Simulation summary

[transition-state theory on rev-vdW-DF2//r2SCAN+rVV10] TiN(100) (clean surface), Mo(CO)6 adsorbed on a full inhibitor layer of butanal (bound by butanal → C4H7O* + ½ H2; 5.6 per nm²), 1.78 nm² of surface per supercell (remark: not checked against measurements; with estimated vibrations): lg(k_des/s⁻¹), molecular desorption, T = 150 °C = 12.5
[transition-state theory on optB88-vdW//r2SCAN+rVV10] bare Cu(111), (cyclopentadienyl)trimethoxohafnium adsorbed on a full inhibitor layer of aniline (bound by aniline → C6H6N* + ½ H2; 5.4 per nm²), 1.48 nm² cell (remark: not checked against measurements; with estimated vibrations): lg(k_des/s⁻¹), molecular desorption, T = 150 °C = 11.5, lg(k_des/s⁻¹), molecular desorption, T = 250 °C = 12.8
[transition-state theory on ωB97M-V//r2SCAN+rVV10] a-HfO2 with an OH site density of 6.7 sites/nm², tetrakis(dimethylamido)hafnium adsorbed on a full inhibitor layer of 1-octanethiol (bound by OctSH + OH* → C8H17S* + H2O; 4.2 per nm²), 1.19 nm² of surface per supercell (remark: not checked against measurements; one patch of a glass that a learned potential made; with estimated vibrations): lg(k_des/s⁻¹), molecular desorption, T = 150 °C = 11.3, lg(k_des/s⁻¹), molecular desorption, T = 250 °C = 12.8
[transition-state theory on optB88-vdW//r2SCAN+rVV10] a-SiO2 with an OH site density of 4.1 sites/nm², MoO2Cl2 adsorbed on a full inhibitor layer of octylphosphonic acid (bound by OctPO3H2 + OH* → PC8H18O3* + H2O; 4.1 per nm²), less one molecule per cell,, 1.45 nm² of surface per supercell (remark: not checked against measurements; one patch of a glass that a learned potential made; the reference layer relaxed to a lower form; the slab has a lower form; with estimated vibrations): lg(k_des/s⁻¹), molecular desorption, T = 250 °C = 12.7
[transition-state theory on optB88-vdW//r2SCAN+rVV10] amorphous Si3N4 with surface densities of 4.3 NH2 and 4.3 NH per nm², tetrakis(dimethylamido)hafnium adsorbed on a full inhibitor layer of (3-aminopropyl)triethoxysilane (bound by APTES → SiC9H22NO3* + H*; 1.7 per nm²), less one molecule per cell,, 1.16 nm² of surface per supercell (remark: not checked against measurements; one patch of a glass that a learned potential made; the slab has a lower form; with estimated vibrations): lg(k_des/s⁻¹), molecular desorption, T = 150 °C = 11.4
[transition-state theory on r2SCAN+rVV10] hydroxylated wurtzite ZnO(0001), with 5.6 bridging OH per nm², tetrakis(dimethylamido)hafnium adsorbed on a full inhibitor layer of aniline (bound by aniline + OH* → C6H6N* + H2O; 4.9 per nm²), 1.44 nm² cell (remark: not checked against measurements; the polar slab has an unscreened field; with estimated vibrations): lg(k_des/s⁻¹), molecular desorption, T = 150 °C = 12.2
[transition-state theory on optB88-vdW//r2SCAN+rVV10] Cu2O(100) with 5.6 bridging OH per nm² (a model of copper's native oxide), carrying the product of O-H* + Ru(EtCp)(dmpd) → O-Ru(EtCp)* + Hdmpd, H2 adsorbed, 1.43 nm² of surface per supercell (remark: not checked against measurements; the precursor's own reaction is doubtful): lg(k_des/s⁻¹), molecular desorption, T = 150 °C = 12.8, lg(k_des/s⁻¹), molecular desorption, T = 250 °C = 12.9, lg(k_des/s⁻¹), molecular desorption, T = 350 °C = 12.9, lg(k_des/s⁻¹), molecular desorption, T = 450 °C = 12.9
[transition-state theory on HSE06-D3(BJ)//r2SCAN+rVV10] Ge(100)-(2×1), with one H on each dimer atom, AsH3 adsorbed, 1.28 nm² cell (remark: not checked against measurements): lg(k_des/s⁻¹), molecular desorption, T = 150 °C = 11.4, lg(k_des/s⁻¹), molecular desorption, T = 250 °C = 12.0, lg(k_des/s⁻¹), molecular desorption, T = 350 °C = 12.4, lg(k_des/s⁻¹), molecular desorption, T = 450 °C = 12.6
[transition-state theory on optB88-vdW//r2SCAN+rVV10] (2×1)-O/W(110) with 1/2 ML of O at 3-fold sites, tetrakis(dimethylamido)hafnium adsorbed on a full inhibitor layer of butanethiol (bound by BuSH → C4H9S* + ½ H2; 5.3 per nm²), 1.70 nm² of surface per supercell (remark: not checked against measurements; with estimated vibrations): lg(k_des/s⁻¹), molecular desorption, T = 150 °C = 10.5, lg(k_des/s⁻¹), molecular desorption, T = 250 °C = 12.2
[transition-state theory on optB88-vdW//r2SCAN+rVV10] clean (0001) surface of ruthenium, HfCl4 adsorbed on a full inhibitor layer of 1-octanethiol (bound by OctSH → C8H17S* + ½ H2; 5.7 per nm²), less one molecule per cell,, 1.57 nm² of surface per supercell (remark: not checked against measurements; it binds more strongly between the inhibitors; rates may be too high at low temperature; the reference layer relaxed to a lower form; with estimated vibrations): lg(k_des/s⁻¹), molecular desorption, T = 150 °C = 12.1, lg(k_des/s⁻¹), molecular desorption, T = 250 °C = 13.0
[transition-state theory on optB88-vdW//r2SCAN+rVV10] Si(110) covered by a monolayer of hydrogen (one atom bound to each uppermost Si), Mo(CO)6 adsorbed, 1.25 nm² of surface per supercell (remark: not checked against measurements): lg(k_des/s⁻¹), molecular desorption, T = 150 °C = 12.4
[transition-state theory on optB88-vdW//r2SCAN+rVV10] native cobalt oxide, modelled as wurtzite CoO(0001) with 5.7 bridging OH/nm², H2 adsorbed on a full inhibitor layer of bis(dimethylamino)dimethylsilane (bound by SiMe2(NMe2)2 + H* → SiC4H12N* + C2H7N; 2.8 per nm²), 1.40 nm² of surface per supercell (remark: r2SCAN+rVV10 missed its lab check on layers' densities and losses; this method nearly closes the oxide's gap): lg(k_des/s⁻¹), molecular desorption, T = 150 °C = 11.7, lg(k_des/s⁻¹), molecular desorption, T = 250 °C = 11.7, lg(k_des/s⁻¹), molecular desorption, T = 350 °C = 11.6, lg(k_des/s⁻¹), molecular desorption, T = 450 °C = 11.6